Crystal & Space group & System & Functional & Remark & Lowest resonant phonon-scattering frequency (sharp or broad, from the scattering phase shifts) [THz] \\
\hline
4H-SiC & P63mc & interstitial Ta, 4H polytype, charge +3 & r2SCAN + T-matrix & not checked against measurements; the defect's scattering is probably a little low; a charged defect's resonance can depend on the cell's size & 3.5 \\